* association complex formed by WOF4 and Al(CH3)2Cl in the gas phase before they exchange ligands to yield WOClF3 and Al(CH3)2F, singlet: ωB97X-V distance between the Al and F atoms that become bonded in the reaction 3.76 angstrom, MBO(Al–F) for the bond formed during the reaction 0.00